DFT results

r2SCAN+U run on strontium calcium manganese oxide (Sr3CaMn2O8) (No. 99), (1 1 0) slab finished: specific surface energy = 1.12 J/m2
r2SCAN run on yttrium rhenium oxide (Y2ReO5) (No. 87), (2 1 1) slab finished: specific surface energy = 1.03 J/m2
r2SCAN run on calcium titanium nitride (Ca4Ti5N9) (No. 12), (1 0 -3) slab finished: specific surface energy = 1.12 J/m2
r2SCAN run on thorium tin oxide (ThSn2O6) (No. 29), (1 3 1) slab finished: specific surface energy = 1.27 J/m2
r2SCAN+U run on zinc manganese molybdenum oxide (ZnMnMo3O8) (No. 186), (10-10) slab finished: specific surface energy = 1.39 J/m2
r2SCAN+rVV10 run on Cu3AsS3 (01-12) surface (No. 161) finished: specific surface energy = 0.45 J/m2
r2SCAN run on erbium nickel phosphide (ErNi2P2) (No. 139), (1 1 4) slab, spin-restricted finished: specific surface energy = 1.33 J/m2
r2SCAN run on Hf4O5N2 (I4cm), (111) surface finished: specific surface energy = 1.30 J/m2
r2SCAN+rVV10 run on zirconium titanate (ZrTiO4) (No. 88), (2 1 3) slab finished: specific surface energy = 1.52 J/m2
r2SCAN run on LaGaTeO6 (P312), (10-10) surface finished: specific surface energy = 1.18 J/m2
r2SCAN run on Zn2I3Cl3 (0 0 1) surface (No. 5) (remark: may be polar) finished: specific surface energy = 0.30 J/m2
r2SCAN run on Al2AsP (1 1 3) surface (No. 115) finished: specific surface energy = 1.18 J/m2
r2SCAN run on Mn3Ni2Rh (P-3m1), (0001) surface finished: specific surface energy = 2.42 J/m2
r2SCAN+rVV10 run on 2H-WSe2 (P63/mmc), (0001) surface finished: specific surface energy = 0.17 J/m2
r2SCAN run on Sm-Au-Al compound Sm2Au9Al3 (No. 15), (3 1 -1) slab (remark: perhaps lowered by a distortion) finished: specific surface energy = 1.11 J/m2
r2SCAN run on Lu-Hf-Pt-Sn compound Lu3HfPt4Sn4 (No. 189), (10-11) slab finished: specific surface energy = 1.43 J/m2
r2SCAN run on BeCdAs4 (F222), (311) surface (remark: may be polar) finished: specific surface energy = 0.53 J/m2
r2SCAN run on Ag2NbSbO6 (01-18) surface (No. 148) finished: specific surface energy = 0.98 J/m2
r2SCAN run on Ag3Ge5P6 (1 0 0) surface (No. 217) finished: specific surface energy = 0.91 J/m2
PBEsol run on Pt-Hg compound PtHg (No. 123), (1 0 0) slab finished: specific surface energy = 1.06 J/m2
r2SCAN run on chalcopyrite copper gallium sulfide (1 1 0) surface finished: specific surface energy = 0.54 J/m2
r2SCAN run on copper gallium aluminum oxide (Cu2GaAlO4) (No. 12), (1 1 1) slab finished: specific surface energy = 0.95 J/m2
r2SCAN run on aluminum tin telluride (Al2SnTe) (No. 122), (2 1 1) slab finished: specific surface energy = 0.59 J/m2
r2SCAN run on BaCaPCl (10-14) surface (No. 160) finished: specific surface energy = 0.39 J/m2